First-principles data

Cu/Ag(2 ML)/Ru(0001) (single adatom, pseudomorphic film) by RPBE (remark: the same calculation in r2SCAN+rVV10 missed its lab check on metal adatoms; a lower site may have been missed; the adatom is metastable, as it's lower once it enters or rearranges the surface; the added element's arrangement is assumed) -> adsorption energy referenced to the isolated gas-phase atom (negative if bound) -2.831 eV
single Pt adatom on Cl-terminated Si(111) (one Cl per surface Si atom) by rev-vdW-DF2 (remark: the same calculation in r2SCAN+rVV10 missed its lab check on metal adatoms; the adatom is metastable, as it's lower once it enters or rearranges the surface; it lies within the top layers, so is no ordinary adatom) -> adsorption energy referenced to the isolated gas-phase atom (negative if bound) -4.555 eV